Calculated properties

| compound | symmetry | system | method | result |
|---|---|---|---|---|
| Mg2CdZn4O7 | #160 | -4.5% uniaxial strain along [0001] | MACE-MPA-0 (machine-learned potential) | strain energy E_s 14.03 meV per atom; uniaxial stress σ (positive in tension) -7.304 GPa |
| Pd2CuIn4 | #12 | at 1 GPa | vdW-DF2 | electronic DOS in a window of about ±0.2 eV centered on the Fermi energy 0.356 states/eV per atom |
| PtNi2Ge4 | #166 | +2.4% biaxial strain in the (0001) plane | r2SCAN meta-GGA | volume 16 A^3/atom |
| ordered NbWS3.5Se0.5 | #156 | - | rev-vdW-DF2 | calculated bandgap 0.0 eV |